We ran MACE-MPA-0 (machine-learned potential) on Au3SnBi3 in R-3 and found that its volume is 26.9 Å³/atom.
We ran r2SCAN meta-GGA on a Si-on-Al substitution (Si_Al) (site 1 of 3) in LaScAl4 in Pmma (1 in 16) and found that its lattice constant a is 5.465 Å, its lattice constant b is 5.584 Å, its lattice constant c is 7.861 Å, its mean distance from the doped site to its 6 nearest neighbours is 2.718 Å and its change in volume per atom is -0.883 %.
When a neutral Ta-on-Ga antisite in TaPt6Ga in P4/mmm (32-atom cell) is calculated with r2SCAN meta-GGA, the density of states within about 0.4 eV of the Fermi level is 0.463 states/eV per atom.
We ran PET-OMat-S (machine-learned potential) on a neutral Sr vacancy (V_Sr) in SrLaRu2Ge2 in P4mm (24-atom cell, from the pure elements) and found that its defect formation energy is 1.86 eV.
We ran r2SCAN meta-GGA on Y4HfZr2O12 in P-1 and found that its energy of formation is -3.93 eV/atom.
We ran PET-OMAD-S (machine-learned potential) on Mo8Ru in I4/mmm and found that its volume is 15.2 Å³/atom.
When the (10-10) surface of Fe3Al2Ge in P63/mmc (4.2 Å film) is calculated with HSE06 hybrid DFT, the density of states within about 0.2 eV of the Fermi level is 0.162 states/eV per atom, the spin polarisation near the Fermi level is 30.74 % and the largest spin moment on one atom is 2.924 μB.
We ran r2SCAN meta-GGA on a neutral Cr vacancy (Vac_Cr) (next to 8 Cr) in V3Cr5 in Im-3m (32-atom cell, Cr-rich) and found that its defect formation energy is 4.10 eV.
When neutral antisite Al on the Mg sublattice (Al_Mg) (site 3 of 3) in Mg3GaAlN4 in Cc (36-atom cell) is calculated with DFT (PBEsol), the mean outward shift of the defect site's first shell of neighbours is -0.050 Å and the largest shift of a host atom is 0.249 Å.
When SrAl in Cmcm is calculated with r2SCAN meta-GGA, the lattice constant a is 10.04 Å, the lattice constant b is 8.088 Å and the lattice constant c is 5.888 Å.
When Zr3Ni in Cmcm is calculated with DFT-LDA, the density of states within about 0.4 eV of the Fermi level is 1.111 states/eV per atom.
When a neutral Ti vacancy in ZrTi3N in Pm-3m (40-atom cell, from the pure elements) is calculated with r²SCAN+D3(BJ) (remark: doubtful), the defect formation energy is 3.59 eV.
When Sc2Pd2Ag (100) in P4/mbm (7.3 Å film) is calculated with r2SCAN meta-GGA, the mean distance to the nearest neighbour is 2.714 Å, the distance between the film's outermost nuclei is 5.717 Å and the shortest distance between two atoms is 2.627 Å.
We ran HSE06 hybrid DFT on Ga2AsSb in Pmn2_1 and found that its volume is 25.8 Å³/atom.
We ran r2SCAN meta-GGA on a (0001)-oriented slab of Pd3Cu (about 9 Å thick, with Mn for the outermost Cu) (remark: doubtful) and found that its density of states within about 0.2 eV of the Fermi level is 0.799 states/eV per atom.
We ran HSE06 hybrid DFT on SrRhZn in P4/nmm and found that its calculated band gap is 0.00 eV.
We ran DFT (PBEsol) on the (100) surface of TiIr2Ga in I4/mmm (8.1 Å film) (remark: doubtful) and found that its density of states within about 0.2 eV of the Fermi level is 0.664 states/eV per atom.
When FeRh5Ga4 (101) in P4/mmm (11.7 Å film) is calculated with r²SCAN+rVV10, the net moment is 0.42 μB/atom.
When PdGaAl (100) in I4mm (8.3 Å film) is calculated with r2SCAN meta-GGA, the density of states within about 0.2 eV of the Fermi level is 0.267 states/eV per atom.
When MnTe4 in P4/mcc is calculated with DFT (PBEsol) (remark: not the ground state), the elastic constant C44 is -9.27 GPa, the highest zone-centre vibration of the computed cell is 164.4 cm⁻¹ and the largest spin moment on one atom is 3.025 μB.
We ran DFT (PBEsol) on TaIrO4 in C2/m and found that its energy of formation is -1.81 eV/atom.
We ran DFT (PBEsol) on a neutral Sn vacancy (site 3 of 5) in Ca3LaSn12 in P4/mmm (32-atom cell) (remark: doubtful) and found that its density of states within about 0.4 eV of the Fermi level is 0.490 states/eV per atom.
We ran MACE-MPA-0 (machine-learned potential) on a neutral Rh vacancy (V_Rh) in Rh6SnSb in Fm-3m (32-atom cell, from the pure elements) and found that its defect formation energy is 1.19 eV.
When Lu substituting for Sc in 2H-ScCuO2 in P63/mmc (12.5% Lu) is calculated with HSE06 hybrid DFT, the calculated widest gap near the Fermi level is 3.675 eV and the calculated gap between filled and empty levels is 3.675 eV. In experiments on undoped ScCuO2 (phase not stated), the band gap is 3.5 eV.